TiMoC2(10-10) surface (R-3m, #166), 3.5 Å film
functional: GGA-PBEsol
surface energy γ: 2.99 J/m²